Computed values

Ru5Rh (R32) was studied in HSE12s, where its density of states within about 0.4 eV of the Fermi level equals 0.720 states/eV per atom.

Within HSE06 hybrid DFT, the MnP-type ZrTe(110) surface (Pnma) (t_film = 6.7 Å) (remark: doubtful: it includes the strain energy of another functional's geometry) is found to have a surface energy of 1.03 J/m².

Within r2SCAN meta-GGA, the La4PdAg3(110) surface (P4/mmm) (t_film = 7.9 Å) is found to have a density of states within about 0.2 eV of the Fermi level of 1.005 states/eV per atom.

The neutral arsenic self-interstitial in Al7As6Sb (R3m) (42-atom simulation cell) was studied in DFT (PBEsol) (remark: doubtful: the moment doesn't fit the electron count, so bands are partly filled on this k-mesh), where its calculated gap between filled and empty levels equals 0.000 eV.

Chevrel-phase YMo6S8 (R-3) was studied in GFN1-xTB (tight binding), where its density of states within about 0.4 eV of the Fermi level equals 0.597 states/eV per atom.

the orthorhombic LaYO3(100) surface (Pnma) (t_film = 9.1 Å) was studied in HSE06 hybrid DFT, where its mean distance to the nearest neighbour equals 2.222 Å, its distance between the film's outermost nuclei equals 7.643 Å and its shortest distance between two atoms equals 2.117 Å.

Within DFT (PBEsol), the Sr2MgAu(110) surface (P4/mmm) (t_film = 8.1 Å) is found to have a surface energy of 0.55 J/m².

The (101) surface of Sc2Cu2Bi (P4/mbm) (8.4 Å film) was studied in r2SCAN meta-GGA, where its surface energy equals 1.26 J/m².

Rh2ZnGe (P4/mmm) was studied in r2SCAN meta-GGA, where its lattice constant a equals 3.005 Å and its lattice constant c equals 6.013 Å.

Within r2SCAN+D3(BJ), RuPt4Pd (P4/mmm) is found to have a density of states within about 0.2 eV of the Fermi level of 1.302 states/eV per atom.

Within TM, FrLiHgS2 (I-4m2) (remark: doubtful: it includes the strain energy of another functional's geometry) is found to have an energy of formation of -0.95 eV per atom.

Within HSE06 hybrid DFT, the (0001) surface of MgSnP (R-3m) (9.1 Å film) is found to have a calculated smallest direct gap of 0.762 eV.

Within DFT (PBEsol), the ε-TaN(10-10) surface (P-62m) (t_film = 12.0 Å) is found to have a density of states within about 0.2 eV of the Fermi level of 0.343 states/eV per atom.

Within DFT (PBEsol), Ti2TaNbRu2Al10 (I4/mmm) is found to have a calculated band gap of 0.00 eV.

Ag2Ga3Al6 (R-3m) was studied in SG4, where its density of states within about 0.4 eV of the Fermi level equals 0.352 states/eV per atom.

Vanadium substituting for niobium in Nb2NiSi2 (Immm) (25% V doping) was studied in r2SCAN meta-GGA, where its density of states within about 0.4 eV of the Fermi level equals 0.375 states/eV per atom.

Within DFT (PBEsol), a (111)-oriented film of Ag3ZnIn8 (t ≈ 11 Å, outermost In atoms replaced with Al) (remark: doubtful) is found to have a density of states within about 0.2 eV of the Fermi level of 0.373 states/eV per atom.

A neutral calcium-on-lead antisite defect in Sr2CaPbSe4 (P2/m) (32-atom supercell, referenced to the pure elements) was studied in HSE06 hybrid DFT (remark: doubtful: it includes the strain energy of another functional's geometry), where its defect formation energy equals -3.24 eV.

the TaMo(100) surface (C2/m) (t_film = 4.0 Å) was studied in HSE06 hybrid DFT, where its calculated band gap equals 0.00 eV.

Within HSEsol, alpha-Sn (Fd-3m) is found to have a density of states within about 0.4 eV of the Fermi level of 0.030 states/eV per atom.

A neutral Pb-on-I antisite (next to 1 Mn and 2 Pb) in PbMn2I6 (C2/m) (36-atom cell, from the pure elements) was studied in DFT-LDA (remark: doubtful: it includes the strain energy of another functional's geometry), where its defect formation energy equals 3.33 eV.

Ti2Se3 (R-3) was studied in r2SCAN meta-GGA, where its density of states within about 0.4 eV of the Fermi level equals 0.650 states/eV per atom.

Within DFT-LDA, a neutral As vacancy (site 3 of 4) in Al8P3As4Sb (Pm) (64-atom cell) is found to have a net spin moment of the cell of 1.003 μB and a largest spin moment on one atom of 0.085 μB.

Within OFR2, ruthenium substituting for chromium in cubic Laves phase NbCr2 (site fraction 1/16) (remark: doubtful: it includes the strain energy of another functional's geometry) is found to have a substitution energy of -0.18 eV.